DFT results

crystal & space group & case & theory & remark & result \\
\hline
Be4OSe3 & P-43m, no. 215 & - & r2SCAN+D4 & - & effective mass of electrons 0.39 m₀ \\
BeMg3Se4 & I-42m & - & PET-MAD-S 1.6 (machine-learned potential) & - & elastic tensor component C44 32.89 GPa; Hill-averaged Poisson ratio 0.308; polycrystalline longitudinal sound velocity 4.939 km/s; vt (polycrystal) 2.600 km/s; Debye temperature from elastic wave velocities 301.1 K \\
Bi4O4Te3 & Amm2, no. 38 & - & DFT (r2SCAN) & - & volume 22.2 Å3/atom \\
S5SeSn3 & P3m1, no. 156 & (0001) in-plane biaxial strain of +0.75% & HSE06+D3(BJ) & without LO-TO splitting & ω_max(Γ) 366 cm⁻¹ \\
SrAlGaB2O7 & R3 & +3% biaxial strain in the (0001) plane & DFT (r2SCAN) & - & volume 14.8 Å3/atom \\
strontium metaphosphate & P-31m, no. 162 & - & PET-MAD-S 1.6 (machine-learned potential) & - & elastic tensor component C44 55.59 GPa; Hill-averaged Poisson ratio 0.261; polycrystalline longitudinal sound velocity 8.081 km/s; vt (polycrystal) 4.595 km/s; Debye temperature from elastic wave velocities 685.7 K \\
ordered YAgSe1.5S0.5 & Cm, no. 8 & - & r2SCAN+D3(BJ) & - & average high-frequency dielectric constant 6.776; mean long-wavelength refractive index 2.603 \\
Tl2HSI & P4mm & - & PET-OMat-S (machine-learned potential) & without LO-TO splitting & ω_max(Γ) 2610 cm⁻¹ \\
RhTeY & F-43m, no. 216 & - & DFT (r2SCAN) & - & calculated minimum vertical band gap 0.613 eV \\
BrF2Rb & P6_3/mmc, no. 194 & +1.5% [0001]/[1-100] shear strain & DFT (r2SCAN) & - & elastic strain energy -0.029 meV/atom; shear stress component -0.020 GPa \\
S6Se2Sn3W & P3m1, no. 156 & - & DFT (LDA) & - & calculated energy gap 0.00 eV \\
CdNi2Sc3 & P4/mmm, no. 123 & - & rMS-RPBEl & - & enthalpy of formation -0.43 eV per atom \\